First-principles data

Task: estimate the rev-vdW-DF2 result for solid Sn(C5H4NSe)2(Me)2 (C5H4NSe has SMILES [Se-]c1ccccn1) (molecular crystal, space group Pna21, 8 formula units per primitive cell).
Answer: mean Sn-Se bond length 2.675 Å, mean Sn-C bond length 2.155 Å, nearest C–H distance between neighboring molecules 2.63 Å, intermolecular d_min(C···C) 3.34 Å and intermolecular d_min(Se···Se) 3.47 Å